oxygen vacancy close to the Si(001)–SiO2 interface in structural model 3, site in the amorphous SiO2 film, 0.4 Å off interface 1, CN = 2 (Si) | DFT-HSE06 (remark: one site in one model; shallow levels aren't counted) | stable charge across the gap of Si 0.00 e